DFT results

tetragonal (P42/nmc) Hf0.5Zr0.5O2 with uncompensated vacancies on 6.25% of the O sites, stress-free, one quasi-random Hf16Zr16O60 cell by r2SCAN+rVV10 → mean atomic charge of Hf from Bader analysis 2.73 e, mean atomic charge of Zr from Bader analysis 2.41 e, mean atomic charge of O from Bader analysis -1.37 e
gaseous Ti(NCO)4⁺, doublet, cation of: tetrakis(isocyanato)titanium by ωB97X-D3(BJ) → stockholder (Hirshfeld) charge on Ti 0.78 e, least positive Hirshfeld charge on one isocyanato ligand -0.05 e, most positive Hirshfeld charge on one isocyanato ligand 0.35 e, unpaired spin population on titanium from Hirshfeld analysis -0.03, lowest Hirshfeld spin population on one isocyanato ligand 0.01, highest Hirshfeld spin population on one isocyanato ligand 0.91
Ga₂O₃ in the amorphous phase, O atom (bonded to 3 Ga; 3.50 Å from the defect) at interstitial H (charge -1; as a hydroxyl; nearest metals Ga at 2.4 Å, Ga at 2.4 Å, Ga at 2.8 Å, Ga at 3.0 Å and Ga at 3.3 Å) by LAK on r2SCAN geometries (remark: such values missed their lab check; a learned potential made the glass; metals trap two of the electrons, and in HSE06 such forms are almost never as stable as charge +1; includes a lasting rearrangement of the glass) → C_Q (e²qQ/h) of ¹⁷O 5.21 MHz
Al2Ti [Cmmm], 0.2 at.% excess Ti, with the a axis shorter than b by r2SCAN + transition-state theory with r2SCAN vibrations (remark: this method missed its lab check on diffusion in compounds; uses lower magnetic states in which it wasn't relaxed; a lower path may exist) → diffusion activation energy Q in the a direction at 300 °C for net transport of entire formula units (not tracer diffusion) 2.57 eV, log10 of the mass-transport (not tracer) diffusion coefficient of whole formula units in cm²/s at 100 °C along the a axis -38.6, log10 of the mass-transport (not tracer) diffusion coefficient of whole formula units in cm²/s at 300 °C along the a axis -26.5, log10 of the mass-transport (not tracer) diffusion coefficient of whole formula units in cm²/s at 400 °C along the a axis -23.1, frequency factor D0 for net diffusion of complete formula units along [100], not tracer diffusion 0.0002 cm²/s, ΔV* for diffusion of whole formula units ∥ a (net transport, not tracer) 0.85 atomic volumes
amorphous In-Ga-Zn-O (In:Ga:Zn = 1:3:6), O atom (bonded to 1 Ga and 2 Zn; 3.90 Å from the defect) at interstitial H (charge +1; as a hydroxyl; nearest metals Ga at 2.4 Å, Zn at 2.4 Å, Zn at 2.6 Å, Ga at 3.2 Å and Zn at 3.4 Å) by DFT-r2SCAN (remark: not checked against measurements; a learned potential made the glass; without the cell's charged background, about 0.2 eV higher per unit of positive charge; with the core hole its sign may differ) → initial-state contribution to the O 1s binding energy shift from the average over O atoms in the defect-free film -0.43 eV, initial-state oxygen 1s core-electron binding energy minus that of the same atom without the defect -0.07 eV
NH₂/NH-terminated a-Si₃N₄ (4.3 NH₂ nm⁻², 4.3 NH nm⁻²), surface N atom (bonded to 2 H and Si, and to W of the adsorbate; level with the adsorbate-free surface's top heavy atom) beside intact adsorbed WF6, adsorbed at an areal density of 0.86/nm² by r2SCAN on r2SCAN+rVV10 geometries (remark: one small patch, and a learned potential made the glass; the surface is metastable, as it has a lower form; partly dissociated, with a bond stretched by over 18%) → ground-state q_Bader(N) -1.54 e, Bader charge on N in the core-hole state, including the charge of the hole -1.42 e
ZrO2 [Pca21], Al on Zr's site, in the growth that favours it most, with chemical potentials relative to the elements of -6.62 eV for Al and -8.99 eV for Zr by r2SCAN with HSE06 band edges (remark: not checked against measurements) → ΔEf(q = +1) with the Fermi energy at the VBM 1.40 eV, ΔEf(q = 0) with the Fermi energy at the VBM 2.71 eV, ΔEf(q = -1) with the Fermi energy at the VBM 3.84 eV, defect formation enthalpy with the Fermi energy at midgap 1.09 eV
gallium nitride, (V_{N}–Fe_{Ga}) defect complex, charge +3, spin 5/2, about C3v symmetry, nucleus: Ga with 4 N at 1.93 to 1.95 Å, 5.0 Å from the atom with the most spin, mean of 3 alike by DD-PBE0 on HSE06 geometries (remark: the isotropic part lacks core polarization) → isotropic hf interaction constant a of ⁶⁹Ga 0.41 MHz, axial hyperfine coupling constant b of ⁶⁹Ga (with A∥ = a + 2b) 0.14 MHz
2H-WSe2 [P63/mmc], Sn on W's site by DD-RSH-CAM → E_ZPL (electron capture, initial charge 0) 0.94 eV, lattice reorganization energy λ (e⁻ capture, initial q = 0) 0.06 eV, PL band maximum ħω_max for radiative capture of a CBM electron in charge state 0 0.88 eV, luminescence band width at 300 K for capture of an electron by the defect with charge 0 0.13 eV
aminated monoclinic HfO2(001), with 3.8 bridging NH2 and 3.8 bridging OH per nm², recoil ejection of NH2 from the surface, kick along the outward normal to the group NH2 as a whole, which has 2 N-Hf bonds to the surface and whose N lies 0.82 Å below the highest atom, 1.06 nm² cell at 0 K, one trajectory after a recoil of 5.858 eV by r2SCAN molecular dynamics → atomic-sphere magnetic moment of the NH₂ group at t = 6.54 fs 0.00 Bohr magnetons, atomic-sphere magnetic moment of the NH₂ group at t = 13.57 fs 0.00 Bohr magnetons, atomic-sphere magnetic moment of the NH₂ group at t = 22.39 fs 0.00 Bohr magnetons, atomic-sphere magnetic moment of the NH₂ group at t = 34.17 fs 0.00 Bohr magnetons, atomic-sphere magnetic moment of the NH₂ group at t = 50.67 fs 0.44 Bohr magnetons, atomic-sphere magnetic moment of the NH₂ group at t = 70.17 fs 0.49 Bohr magnetons
the aqueous cleavage of the Si-H bond of Si(SiH3)(PH2)(OH)-H (a cluster model of silicon with phosphorus) by HF2⁻, 3 further explicit waters, etchant at 1 mol/L, associative path by DLPNO-CCSD(T)/CBS//B3LYP-D4 plus ωB97M-V/SMD solvation (remark: this method missed its lab check) → Gibbs free energy barrier at 25 °C (largest rise from the reactants or any preceding minimum) 64.3 kJ/mol, log10 k (Eyring, per bond, k in s⁻¹, 25 °C, 1 M etchant) 1.5
polar o-phase (Pca21) Hf₀.₅Zr₀.₅O₂ (101) film with 8 layers of metal ions and vacuum on both sides, c-axis polarization, alternating hafnium and zirconium planes, uptake of 2 H₂O per face, negative face gaining 1 H⁺ from the positive face, both per 37 Å² cell by r2SCAN+rVV10 (remark: not checked against measurements) → γ_surf (mean of both faces, relative to the crystal and free H2O at 0 K) 0.4 J/m^2, energy with respect to the bulk monoclinic (P21/c) phase and isolated H₂O at 0 K 139.4 meV per cation, relative energy of the parent bulk polymorph, referenced to bulk monoclinic P21/c 38.7 meV per cation, ΔE_ads per cell for H₂O on the clean film (negative for exothermic adsorption) -8.527 eV
CH₃C(O)₂CHC(CH₃)O(ads) → CH₃C(O)₂CHC(CH₂)O(ads) + H(ads) on the Ru(101̄5) surface by r2SCAN+rVV10//rev-vdW-DF2 (remark: the same calculation in rev-vdW-DF2 missed its lab check) → Ea from the adsorbed reactant 0.17 eV
Sb adatom on free-standing monolayer 2H-WS₂ by DFT-HSE06 → favored charge state with the Fermi energy at the gap centre 0.00 e, upper limit of the stable charge-state range 1 e, minimum stable defect charge q_min 0.00 e
InI₃ adsorbed on hydroxylated α-Al₂O₃(0001) with 15.3 × 10¹⁴ bridging OH per cm², not dissociated, surface concentration 0.73E14 cm-2 by r2SCAN+rVV10 → deformation energy of the substrate 1.40 eV, adsorbate deformation energy 1.32 eV, interaction term of the adsorption energy, with adsorbate and surface in their deformed geometries -5.19 eV, nonlocal dispersion component of E_ads -0.62 eV, change in zero-point energy upon adsorption 0.02 eV, maximum adsorbate vibrational wavenumber (harmonic approximation) 180 cm^-1
amorphous In-Ga-Zn-O (In:Ga:Zn = 1:1:2), O atom (bonded to 2 Ga and 1 Zn; 3.27 Å from the defect) at an O vacancy (charge +2; the missing O was bonded to 2 Ga and 1 Zn; nearest metals Ga at 1.7 Å, Zn at 1.9 Å, Ga at 1.9 Å, Zn at 3.3 Å and In at 3.3 Å) by HSE06 on r2SCAN geometries (remark: such values missed their lab check; a learned potential made the glass; the structure isn't a minimum in HSE06; includes a lasting rearrangement of the glass) → C_Q (e²qQ/h) of ¹⁷O 5.77 MHz
4H-SiC [P63mc], Al on Si's site next to interstitial H, 4H polytype, charge 0, Cs symmetry, local vibrational mode: the 2nd highest of 4, a bend or wag of H across its bond to C by PBEsol at r2SCAN's lattice → vibrational frequency in the harmonic approximation 1398 cm^-1
gas-phase reaction Si(NMe2)3(OH) → Si(NMe2)2(OH) + NMe2 by r2SCAN-D4//PBE0-D3(BJ) (remark: not checked against measurements) → bond-breaking enthalpy at 298 K 377.0 kJ/mol
orthorhombic Hf0.5Zr0.5O2 between TiN(111) electrodes, model's 9 O atoms bonded to three Ti and two Hf in the orthorhombic Hf0.5Zr0.5O2 in a stack by PBEsol on r2SCAN geometries (remark: atoms' shifts narrowly missed their lab check; one small model of the interface; the stack's own moments are left out; the shift's zero is unsure by a few tenths of an eV) → mean initial-state O 1s binding-energy shift (relative to the mean line 3 to 5.5 Å from the metal in the orthorhombic Hf0.5Zr0.5O2) 0.42 eV, lowest initial-state O 1s binding-energy shift (relative to the mean line 3 to 5.5 Å from the metal in the orthorhombic Hf0.5Zr0.5O2) 0.36 eV, highest initial-state O 1s binding-energy shift (relative to the mean line 3 to 5.5 Å from the metal in the orthorhombic Hf0.5Zr0.5O2) 0.53 eV
amorphous InGaZnO₄ with a low mass density of 5.53 g cm⁻³, O atom (of a hydroxyl; neighbours Ga at 1.91 Å (which has 4 O), Zn at 2.01 Å (4 O), In at 2.41 Å (6 O); H at 0.996 Å; 1.0 Å from the defect) at interstitial H (charge +1; as a hydroxyl; nearest metals Zn at 2.4 Å, Ga at 2.5 Å, Ga at 2.5 Å, In at 2.6 Å and In at 3.0 Å) by LAK on r2SCAN geometries (remark: such values missed their lab check; a learned potential made the glass) → C_Q (e²qQ/h) of ¹⁷O -5.31 MHz, η (EFG) 0.61
second transition state in the aqueous cleavage of the Si-N bond of Si(OH)2-NH in the ring Si(OH)2NH(SiH2NH) (a cluster model of silicon nitride) by HF2⁻, 3 further explicit waters, etchant at 1 mol/L, associative path; at this point: Si-N breaks by ωB97M-V/SMD//B3LYP-D4 → Wiberg bond index (WBI) for the Si-N bond to the departing group 0.23, intrinsic atomic orbital partial charge on the central silicon atom 1.88 e, IAO charge on the leaving N -1.00 e
gaseous TeO3, name: tellurium trioxide by r2SCAN-D4//ωB97X-D3(BJ) (remark: not checked against measurements) → vertical ionization potential 12.01 eV, adiabatic ionisation potential (AIP) 11.44 eV, E(neutral) − E(anion) with both at the neutral equilibrium geometry 2.47 eV, first VDE of the corresponding monoanion 4.30 eV
hydrogenated amorphous silicon carbonitride (SiCN:H) with 39% H (modelled as Si36N22C28H54), reaction Si-H + H2O → Si-OH + H2 of one molecule with one Si-H bond, at one 1.49 Å bond picked for a low transition state, with the attacked Si bonded to 1 H, 2 N and 1 C, and the leaving H to 1 Si by transition-state theory on r2SCAN+rVV10 (remark: not checked against measurements; the glass is a bond-switching model; other bonds change too; rough, as the saddle's unstable mode wasn't resolved; no tunnelling or back reaction) → log10 of the frequency factor in s⁻¹ at 25 °C, zero-point term included 12.1, common logarithm of the rate constant in s⁻¹ at T = 400 °C, given a molecule neighboring the bond -0.1, log₁₀ k_eff (effective rate per bond in s⁻¹, equilibrium with 1 bar gas, 400 °C) -2.5, log10 of the frequency factor in s⁻¹ at 400 °C, zero-point term included 11.2, common logarithm of the rate constant in s⁻¹ at T = 900 °C, given a molecule neighboring the bond 4.5, log₁₀ k_eff (effective rate per bond in s⁻¹, equilibrium with 1 bar gas, 900 °C) 1.3
O-terminated TiN(111) (1 ML of O on the sites of the next N layer, with H on one third of the O atoms), Hf atom (bonded to 4 I, and to O of the surface) of intact adsorbed HfI4, adsorbed at an areal density of 1.08/nm² by PBEsol ΔSCF on r2SCAN+rVV10 geometries (remark: its lab check passed, but had no case like this; an idealized termination; its calibration, in a metal, may not carry over; less sure for a transition metal in a compound) → Hf 4f7/2 core-level binding energy relative to EF (calibrated against one experimental peak) 16.34 eV
gas-phase reaction Hf(CH3O)(MeCp)2(CH3) + Si(NH2)4 → Hf(CH3O)(MeCp)2(NH2) + Si(CH3)(NH2)3, second reactant: a molecular model of an amino group; surface modeled: silicon nitride by ωB97X-D3(BJ) (remark: another of the model's groups binds in the highest saddle, which may lie too low) → entropy change from separated reactants to the transition state on the singlet potential energy surface at 298 K and 1 bar -215.0 J/(mol K), vibrational zero-point component of Δ‡H on the singlet PES referenced to the separated reactants 13.9 kJ/mol
gas-phase reaction Te(NHtBu)2 → Te(NHtBu) + NHtBu by a collision-limit estimate on ωB97M-V//PBE0-D3(BJ) (remark: not checked against measurements) → log10 k∞ (s⁻¹), upper bound, 200 °C -1.7, log10 k∞ (s⁻¹), upper bound, 300 °C 2.3, log10 k∞ (s⁻¹), upper bound, 400 °C 5.1
gaseous Hf(NEtMe)3⁻, anion of: tris(ethylmethylamido)hafnium by ωB97M-V//ωB97X-D3(BJ) (remark: more diffuse functions might bind the anion more) → ground state multiplicity M 1
(2×2)-O_fcc/Ir(111) at θ_O = 0.25, C atom (bonded to H, 2 C and Co; one of 5 alike) of intact adsorbed CoCp(CO)2, adsorbed at an areal density of 0.98/nm² by r2SCAN ΔSCF on r2SCAN+rVV10 geometries (remark: not checked against measurements; partly dissociated, with a bond stretched by over 18%; at best metastable, as a reacted form is lower; a bond of the surface opens) → core-level C 1s binding-energy shift (relative to C bonded to H, 2 C and Co in gaseous CoCp(CO)2, after adding the adsorbate-free surface's work function) -1.32 eV, initial-state part of the C 1s shift (relative to C bonded to H, 2 C and Co in gaseous CoCp(CO)2, after adding the adsorbate-free surface's work function) 1.02 eV, final-state (screening) part of the C 1s shift (relative to C bonded to H, 2 C and Co in gaseous CoCp(CO)2, after adding the adsorbate-free surface's work function) -2.34 eV
clean W(110) surface, reaction Ru(tmm)(CO)3 → C7H5O3Ru* + H* (by C-H scission; Ru(tmm)(CO)3 = tricarbonyl(trimethylenemethane)ruthenium) at a full inhibitor layer of trimethoxy(propyl)silane (bound by Si(nPr)(OMe)3 → SiC5H13O2* + CH2O* + ½ H2; 2.0 per nm²), A = 1.48 nm², P = 10 Pa by transition-state theory on rev-vdW-DF2//r2SCAN+rVV10 (remark: not checked against measurements; an unconfirmed saddle; the inhibitors move aside, over an unknown barrier; with estimated vibrations) → Arrhenius activation energy Ea with the adsorbed state as initial state, T = 250 °C 1.66 eV, log10[k(250 °C)/s⁻¹] for the adsorbed precursor state reacting -5.7, log10(k_rev/s⁻¹) at 250 °C 3.5, log10 of the reaction probability at 250 °C -18.8
gas-phase dissociation Si(vinyl)3⁺ → Si(vinyl)2⁺ + C2H3 by ωB97M-V//ωB97X-D3(BJ) (remark: not checked against measurements) → ΔE_diss(0 K) 4.65 eV
gas-phase SiH₂I₂ fragmenting into SiHI₂ and atomic hydrogen by ωB97M-V//ωB97X-D3(BJ) (remark: not checked against measurements) → BDE at 0 K 3.70 eV
IL-type (ilmenite) CdSnO₃, zero applied stress by DFT (LDA) (remark: not checked against measurements; the ilmenite-type cell's phonons weren't tested) → excess energy over the perovskite form -33.9 meV per formula unit